First-principles data

Co2Pt5Ni3 in C2/m, +0.8% biaxial strain in the (001) plane
functional: PBEsol
volume: 13.0 Å3/atom